Computed values

When the band of the symmetric Si-H stretch of SiH2 bonded to two Si (one mode per cell) at the reacting site after the step Si2H6(g) → Si2H5* + H* (at the two atoms of one dimer (bare Si and bare Si)) on otherwise H-covered Si(001)-2×1 (2.4 nm² cell) is calculated with rev-vdW-DF2 (remark: the product may have lower forms), the harmonic frequency ω is 2097 cm-1.
When ZrCo6Ge6 (P6/mmm) (r2SCAN structure) is calculated with HSE06, the product of bulk resistivity and electron mean free path for current along a, with constant mean free path is 30.1 ×10⁻¹⁶ Ω m², the (ρ₀λ)_c, constant mean free path is 7.88 ×10⁻¹⁶ Ω m² and the resistivity scaling figure of merit ρλ (constant-λ approximation, from orientation-averaged σ) is 15.5 ×10⁻¹⁶ Ω m².
We ran r²SCAN+rVV10 on the band of the skeletal bend at Hf bonded to three N and O (mixed with the torsion of CH3 bonded to N; skeletal bend at N bonded to two C and Hf; one mode per cell) at the reacting site after the step O-H* + Hf(NMe2)4 → O-Hf(NMe2)3* + HNMe2 on Ge(100)-(2×1) surface made up of H–Ge–Ge–OH dimers with all OH groups on one side of the row (1.3 nm² cell) (remark: the product may have lower forms) and found that its harmonic frequency ω is 343 cm-1 and its harmonic frequency with H replaced by D is 298 cm-1.
When the gas-phase dissociative ionization e⁻ + Te(OMe) → Te⁺ + OCH3 + 2 e⁻ is calculated with PBE0-D3(BJ)//ωB97X-D3(BJ) (remark: not checked against measurements), the thermodynamic threshold (T = 0 K) is 11.02 eV.
We ran PBEsol + harmonic transition-state theory on rescaled r²SCAN geometries and vibrations on H_i migration in Ru (P6_3/mmc) (no tunneling, in the fastest direction, along [001]) (remark: the same calculation in r2SCAN missed its lab check on activation energies) and found that its log₁₀ D (D in m²/s) at 100 °C is -14.9, its log₁₀ D (D in m²/s) at 400 °C is -11.0, its log₁₀ D (D in m²/s) at 800 °C is -9.2, its activation energy for diffusion from the Arrhenius slope at 400 °C is 0.63 eV and its log10 of the diffusion pre-exponential factor D_0 (m²/s) at 400 °C is -6.2.
We ran RPBE ΔSCF on r²SCAN+rVV10 geometries on an S atom (bonded to 2 C, and to Rh of the surface) of intact adsorbed thiophene on pristine Rh(111) (coverage 1.01 per nm²) (remark: its lab check passed, but had no case like this; at best metastable, as a reacted form is lower) and found that its E_B(S 2p3/2) (E_F = 0, calibrated to one experimental line) is 163.59 eV.
When the gas-phase dissociative ionization e⁻ + BCl(OiPr) → B(OiPr) + Cl⁺ + 2 e⁻ is calculated with B2GP-PLYP-D3(BJ)//ωB97X-D3(BJ) (remark: not checked against measurements), the thermodynamic threshold (T = 0 K) is 16.06 eV.
We ran RPBE//rev-vdW-DF2 on the reaction WOCl4* + SiH3* → WOCl3* + SiH3Cl* on the Si-terminated tetragonal WSi2(112) surface (remark: this method puts whole depositions too far uphill; the surface itself rearranges) and found that its energy change of the surface reaction, each species adsorbed on its own is 0.26 eV.
When the reaction Si-OH + H2 → Si-H + H2O of one molecule with one Si-OH bond in amorphous Si36O75H6 cell representing SiO2 with one OH per six silicon atoms (at one 1.62 Å bond picked as typical, with the attacked Si bonded to 4 O, and the leaving O to 1 H and 1 Si at an angle of 116° to the bond, at the transition state) is calculated with r²SCAN+rVV10 (remark: the glass is a bond-switching model), the imaginary frequency ω_i of the unstable mode in an otherwise rigid glass is 1152 cm-1, the d(Si–O) between the attacked and leaving atoms is 1.84 Å, the interatomic distance from the attacked Si center to the attacking H of the reacting molecule is 1.66 Å, the distance d(H–H) between the molecule's attacking atom and the atom being transferred is 1.08 Å and the d(O_leaving–H_transferred) is 1.17 Å.
When polar orthorhombic (Pca2_1) Hf0.5Zr0.5O2, Ca on 3.12% of cation sites, compensating O vacancies on 1.56% of O sites, uncompensated O vacancies on 1.56% of O sites (stress-free, one quasi-random Zr16Hf15CaO62 cell, lowest unconstrained path found for polarization reversal in 32 formula units) is calculated with PBEsol (remark: not checked against measurements; the saddle is unconfirmed; a path that begins at a vacancy wasn't tried), the barrier height for polarization switching is 41.1 meV per formula unit.
We ran RPBE//rev-vdW-DF2 on SiCl2 adsorbed on Mo/Si-terminated tetragonal MoSi2(110) (remark: the same calculation in rev-vdW-DF2 missed its lab check) and found that its adsorption energy E_ads (negative = bound) is -1.70 eV and its ΔE_f (vs. HCl(g), SiH4(g), H2(g)) is -1.78 eV.
When the aqueous cleavage of the Si-O bond of Si(OSiH3)2(CH3)-OSiH3 (a cluster model of a low-k organosilicate) by water (helped by F⁻) (3 further explicit waters, etchant at 1 mol/L, an alternative to the lowest path found, direct path with no adduct) is calculated with ωB97M-V/C-PCM//B3LYP-D4 (remark: this method missed its lab check), the overall free-energy barrier ΔG‡ (25 °C, largest climb from the reactants or any earlier minimum) is 117.2 kJ/mol.
We ran r²SCAN+rVV10//rev-vdW-DF2 on Cl loss from HfCl2* to give HfCl* and Cl* on the Si-terminated (210) facet of HfSi (axis convention b < c < a) (remark: this method puts whole depositions too far uphill) and found that its energy change of the surface reaction, each species adsorbed on its own is 1.22 eV.
When Hf(NEt2)4 adsorbed on hydroxylated α-Al2O3(0001), with 15.3 bridging OH per nm² (coverage 0.73 per nm², intact) is calculated with r²SCAN+rVV10, the net charge of the adsorbed species by Bader partitioning is 0.01 e and the E_vac(after adsorption) − E_vac(before adsorption) is -0.14 eV.
We ran ωB97M-V/SMD//B3LYP-D4 on the cleavage of the Si–Br bond in the SiH2(SiH3)–Br cluster model of halogen-etched silicon by OH⁻ in aqueous solution (3 further explicit waters, etchant at 1 mol/L, direct path with no adduct) (remark: this method missed its lab check; the change with temperature is unreliable; rough, as its top isn't a saddle) and found that its overall free-energy barrier ΔG‡ (80 °C, largest climb from the reactants or any earlier minimum) is 40.1 kJ/mol and its log10 of the pseudo-first-order Eyring rate constant per bond in s⁻¹ at 80 °C and 1 mol/L etchant is 6.9.
When the As interstitial (As_i) in α-quartz GeO2 is calculated with DD-RSH-CAM, the As–O nearest-neighbour bond length for charge +5 is 1.64 Å, the As–O nearest-neighbour bond length for charge +3 is 1.69 Å, the As–O nearest-neighbour bond length for charge +1 is 1.74 Å and the As–O nearest-neighbour bond length for charge -1 is 1.75 Å.
When Ta,N-codoped t-HfO2 (P42/nmc) with 12.5% Ta on the cation sublattice and 6.25% N on the anion sublattice (stress-free, one quasi-random Hf28Ta4O60N4 cell) is calculated with PBEsol (remark: not checked against measurements; the tetragonal cell is distorted, and is tetragonal only on average), the shortest axis of the pseudocubic unit cell is 5.051 Å, the middle pseudocubic lattice parameter is 5.060 Å and the maximum pseudocubic lattice parameter is 5.196 Å.
When H_i near the interfaces of Hf0.5Zr0.5O2 with a SiO2 interlayer on Si(001) (1.5 Å into the amorphous Hf0.5Zr0.5O2 from interface 3, the second interface of SiO2 with Hf0.5Zr0.5O2, bonded to 1 O at charge +1, bonded to 1 Hf at charge -1) is calculated with HISS (remark: one site in one model; the same calculation in HSE06 missed its lab check), the E(+1/-1) − E_V, with E_V of Si is 1.02 eV.
When the complex formed by a vacancy on the Ga sublattice and the H interstitial (V_Ga–H_i) in monoclinic Ga2O3 (charge -1, spin 1/2, on the Ga site with 4 O at a mean 1.84 Å, about Cs symmetry, nucleus: O with 4 Ga at 1.87 to 2.09 Å, 2.74 Å from the atom with the most spin, mean of 2 alike) is calculated with HSE06, the p contribution to the site's PAW-sphere spin magnetisation is 0.022 electrons.
We ran ωB97M-V//ωB97X-D3(BJ) on the gas-phase dissociation CF3OCF=CF2⁺ → CF3OCCF2 + F⁺ (parent molecule: perfluoro(methyl vinyl ether)) (remark: not checked against measurements) and found that its ΔE_diss(0 K) is 13.33 eV.
We ran a mean-field microkinetic model on RPBE//rev-vdW-DF2 (worse than guessing on published processes) on thermal-mode ALD of NiAl, step 1 NiCl2, step 2 AlI3, step 3 H2, on the NiAl(110) growth surface with both Al and Ni in the terminating layer (doses: 10 Pa for 2 s then 100 Pa for 10 s then 100 Pa for 10 s, with 5 s purges) (remark: this model missed its lab check; growth from the precursor alone may be false; self-limited growth, off the film's composition) and found that its net GPC (Al, 200 °C) is 0.00 atoms/nm², its net GPC (Ni, 200 °C) is 4.1 atoms/nm², its net GPC (Al, 300 °C) is 0.91 atoms/nm² and its net GPC (Ni, 300 °C) is 3.2 atoms/nm².
We ran ωB97M-V//ωB97X-D3(BJ) on gaseous FeCl(CO) (name: carbonylchloroiron) (remark: not checked against measurements; spin-contaminated) and found that its vertical electron affinity is 1.23 eV, its adiabatic electron affinity EA_ad is 1.42 eV and its anion VDE is 1.65 eV.
When an N atom (in C10H24MoN3; bonded to 2 C and Mo) of the adsorbed product of the step N-H* + Mo(NtBu)2(NMe2)2 → N-Mo(NtBu)2(NMe2)* + HNMe2 on (0001) surface of β-Si3N4 with NH2 and NH coverages of 6.0 and 6.0 nm⁻² (coverage 0.67 per nm²) is calculated with HSE06 ΔSCF on r²SCAN+rVV10 geometries (remark: its lab check passed, but had no case like this; the product may have lower forms), the N 1s BE (vs. E_vac of the adsorbate-free surface, one-point calibration to experiment) is 402.35 eV and the N 1s relative binding energy (substrate line set to zero) is 1.91 eV.
When the Σ5 (310)[001] symmetric tilt grain boundary in fcc Ir is calculated with r²SCAN (remark: not checked against measurements), the W_sep (work of separation) is 5.01 J/m².
We ran r²SCAN on a Zn atom (bonded to 4 O at 1.94 to 2.00 Å) in low-density a-InGaZnO4 (ρ = 5.53 g/cm³) (defect-free, quenched sample 1) (remark: such values missed their lab check; a learned potential made the glass) and found that its electric quadrupole interaction constant C_Q(⁶⁷Zn) is 14.7 MHz and its quadrupole asymmetry parameter η is 0.76.
When orthorhombic (oIII, Pca2_1) Hf0.75Zr0.25O2 with 1.56% of its oxygen sites left vacant without charge compensation (stress-free, one quasi-random Hf24Zr8O63 cell) is calculated with r²SCAN+rVV10, the CN_eff(Hf) is 6.7, the mean Hf bond length is 2.131 Å, the CN_eff(Zr) is 6.4, the mean Zr bond length is 2.144 Å, the CN_eff(O) is 3.4 and the mean O bond length is 2.132 Å.
When free-standing SnO2(110) (α-PbO2-type parent phase, Pbcn, No. 60, thickness of 4 cation layers) (indexed on a 4.7 × 5.7 × 5.2 Å cell, bare) is calculated with one-shot HSE06 on r²SCAN+rVV10 orbitals and geometries (remark: not checked against measurements; a one-shot gap may be too wide; the k-mesh can miss a band edge), the electron affinity (EA) based on the bulk conduction band edge, averaged over the top and bottom surfaces is 5.57 eV.
When the fragmentation Ta(CH3O)3N(a) → Ta(CH3O)2N(a) + CH3O(a) on (10-11)-oriented ε-TaN with nitrogen termination is calculated with harmonic transition-state theory on RPBE//rev-vdW-DF2, the log10 k_fwd (s⁻¹) at 200 °C is 6.5, the log10 k_fwd (s⁻¹) at 300 °C is 7.4, the log10 k_fwd (s⁻¹) at 400 °C is 8.1 and the log10 of the reverse rate constant in s⁻¹ at 300 °C, per site at unit coverages is 2.1.
We ran RPBE on ruthenium cluster containing 6 atoms, supported on titanium(0001) (lowest form found, unreacted with the surface) (remark: the same calculation in r2SCAN+rVV10 missed its lab check; a larger cell may hold a lower, longer shape; the slab's magnetism may be an artefact) and found that its energy required to detach a single atom from the cluster onto the bare surface as an isolated adatom is -0.01 eV.
When a free-standing 1.2 nm diameter [110] nanowire of RhAl (Pm-3m) (36 atoms per repeat, as Al18Rh18, 300 K, current along the wire, by projection on atomic spheres) is calculated with r²SCAN (remark: a slightly lower magnetic state may exist), the proportion of the total ballistic conductance G_bal on atoms with reduced coordination is 79.0 %.
When gaseous WCl5(SMe2)⁺ (singlet, cation of: pentachloro(dimethyl sulfide)tungsten) is calculated with ωB97X-D3(BJ), the minimum center–ligand bond length r(W–Cl) is 2.200 Å, the largest W–Cl separation between centre and ligand is 2.261 Å, the interatomic distance d(W-S) is 2.619 Å, the smallest Cl–W–Cl bond angle is 89 °, the max. bond angle Cl-W-Cl is 166 ° and the min ∠Cl-W-S is 83 °.
We ran ωB97M-V//PBE0-D3(BJ) on the gas-phase reaction Ru(C5Me5)2 → Ru(C5Me5) + C5Me5 (remark: not checked against measurements) and found that its enthalpy of bond dissociation at 298 K is 594.0 kJ/mol, its free energy change ΔG for the reaction at 298 K, 1 bar is 510 kJ/mol, its free energy change ΔG for the reaction at 500 K, 1 bar is 453 kJ/mol and its free energy change ΔG for the reaction at 700 K, 1 bar is 398 kJ/mol.